hybrid DFT (HSE06) gives Nb2 Ni1 O6 (P4_2/mnm) a magnetic moment per atom of 0.0 μB/atom. r²SCAN+rVV10 gives Ag2MgI4 (I-4) a magnetic moment per atom of 0.0 μB/atom. DFT (r2SCAN) gives Sr3Pb4Cu2S8 (P-1) a magnetic moment per atom of 0.0 μB/atom. DFT (r2SCAN) gives Ca2 Cd1 O3 (Cmcm) a magnetic moment per atom of 0.0 μB/atom. DFT (r2SCAN) predicts that Cr1 La1 Si2 (Cmcm) has a magnetic moment per atom of 0.0 μB/atom. DFT (r2SCAN) predicts that ordered Hg0.5Zn0.5O (R-3m) has a magnetic moment per atom of 0.0 μB/atom. HSE06+D3 predicts that Ge1 Se2 (P4_2/nmc) has a magnetic moment per atom of 0.0 μB/atom. DFT (r2SCAN) gives Fe2TiGa (Fm-3m) a magnetic moment per atom of 0.9 μB/atom. DFT (r2SCAN) predicts that Al4 Li1 Mg1 O16 V6 (R-3m) (remark: the magnetic order is undecided) has a magnetic moment per atom of 0.0 μB/atom. DFT (r2SCAN) gives Li1 Ni2 Si1 (Fm-3m) a magnetic moment per atom of 0.0 μB/atom. r²SCAN+rVV10 predicts that I4 Mg1 Pb1 (P2/m) has a magnetic moment per atom of 0.0 μB/atom. r²SCAN+U predicts that Ir1 O24 V1 Zr10 (P1) has a magnetic moment per atom of 0.0 μB/atom. DFT (r2SCAN) predicts that Sb3 Sc6 Te6 Tl2 (P6_3/mcm) has a magnetic moment per atom of 0.0 μB/atom. HSEsol gives Ag1 In23 S48 Sb8 (Pm) a magnetic moment per atom of 0.0 μB/atom. r²SCANh predicts that Cu16 Pd1 S16 Si8 Te16 Zn7 (P2) has a magnetic moment per atom of 0.0 μB/atom. DFT (r2SCAN) gives Th3NpO8 (I-43m) (remark: the magnetic order is undecided) a magnetic moment per atom of 0.2 μB/atom. DFT (r2SCAN) gives F2 Ga2 O4 Si1 (Pnma) a magnetic moment per atom of 0.0 μB/atom. r²SCAN+rVV10 predicts that La3BiTe3 (P213) has a magnetic moment per atom of 0.0 μB/atom. DFT (r2SCAN) predicts that Hg1 Mo3 Pd1 Ta1 (P2/m) has a magnetic moment per atom of 0.0 μB/atom. DFT (r2SCAN) predicts that Sr7Ru12O36(O2)2 (C2/m) has a magnetic moment per atom of 0.0 μB/atom. DFT (r2SCAN) predicts that Li3Ta8Ir8Al3Sn5 (Cm) has a magnetic moment per atom of 0.0 μB/atom. DFT (r2SCAN) predicts that Zn3HfZr5N9 (Cm) has a magnetic moment per atom of 0.0 μB/atom. r²SCAN+rVV10 gives F2 O2 Sn3 (Cmc2_1) a magnetic moment per atom of 0.0 μB/atom. DFT (r2SCAN) gives RbCu2Al3O6 (R-3m) a magnetic moment per atom of 0.0 μB/atom.